DFT results

| Compound | Symmetry | Method | Remark | Result |
|---|---|---|---|---|
| ScZr₂NiIr₂Al₃ | #38 | r²SCAN | - | per-atom electron population of the occupied Sc(3d) states 1.8; occupied Sc 3d band center relative to the Fermi level -2.29 eV; per-atom electron population of the occupied Zr(4d) states 3.0; occupied Zr 4d band center relative to the Fermi level -2.72 eV; per-atom electron population of the occupied Ni(3d) states 8.9; occupied Ni 3d band center relative to the Fermi level -2.20 eV |
| Cs₃Y₃PuSe₈ | #166 | r²SCAN+rVV10 | - | volume 34.0 A^3/atom |
| HfRhPtAu | I-4m2 | r²SCAN | - | interband ε2 at 0.5 eV 13; interband ε2 at 0.75 eV 21; interband ε2 at 1 eV 31; interband ε2 at 1.25 eV 30; interband ε2 at 1.5 eV 24; interband ε2 at 2 eV 18 |
| C7H7NO6Zn | C2/c | r²SCAN+rVV10 | - | stiffness coefficient c11 127 GPa; stiffness coefficient c12 41.0 GPa; stiffness coefficient c13 12.1 GPa; stiffness coefficient c22 113 GPa; stiffness coefficient c23 23.1 GPa; stiffness coefficient c33 24.8 GPa |
| CrAu₁₂Zn₃ | #123 | r²SCAN | - | magnitude of ms(Cr) with SOC 3.88 Bohr magnetons; total spin moment (SOC included) 4.61 μB per formula unit |
| MgCu2P2 | P-3m1 | r²SCAN | metallic, and in good metals electrons carry most of the heat | K/μ 3.26; longitudinal wave speed cL 5.42 km s⁻¹; shear-wave speed cs 2.53 km s⁻¹; average sound velocity 2.85 km s⁻¹; Debye temperature TD 339 K; minimum phonon thermal conductivity 0.93 W/m-K |
| YMg₃Pt | #11 | r²SCAN | - | ε1 at 633 nm -9.9; imaginary relative permittivity (2nk) at 633 nm 18 |
| LaPtSi | P213 | r²SCAN | - | shortest Pt–Si bond length 2.36 angstrom; shortest La–Si bond length 3.14 angstrom |
| Sc₂RuIn | #123 | r²SCAN | - | bulk modulus B0 101 GPa |
| HfPt₅P | #123 | r²SCAN | - | resistivity × MFP, worst axis 31.4 ×10⁻¹⁶ Ω m² |
| ordered Cs₀.₅K₁.₅CuAs | #6 | r²SCAN+rVV10 | - | effective hole mass along a direction 5° from the a axis 3.1 m_e; b-axis hole effective mass 3.4 m_e; hole mass 5° off the ab-plane normal 17 m_e |
| MgZnPo2 | I-42d | r²SCAN+rVV10 | - | ΔE_hull 15 meV/atom; E_coh 2.58 eV per atom; ρ 6.25 g/cm³; spin-orbit-corrected formation energy per atom -0.384 eV per atom |